Calculated properties

Task: estimate the LDA result for hafnium-site tantalum (Ta_Hf) in HfMn₄V in F4̄3m (on 1 of 4 sublattice sites).
Answer: density of states within about 0.4 eV of the Fermi level 1.516 states/eV per atom

Task: estimate the HSE result for a neutral Ni-on-Fe antisite (site 2 of 6) in Fe6CoPtNi4 in Cm (36-atom cell, from the pure elements) (remark: doubtful: it includes the strain energy of another functional's geometry).
Answer: formation energy -0.37 eV